According to r2SCAN on r2SCAN+rVV10 geometries, a Ti atom (in F2HOTi; bonded to 2 F and O, and to 2 O of the surface) of the adsorbed product of the step O-TiF3* + H2O → O-TiF2(OH)* + HF (earlier: TiF4 binds at O-H and loses F as HF) on anatase TiO2(001) hydroxylated to 4.7 terminal OH groups/nm² (adsorption density 0.78 nm⁻²) (remark: the real surface's full reconstruction is left out; the product may have lower forms) has an initial-state Bader charge of Ti (no core hole) of 2.36 e.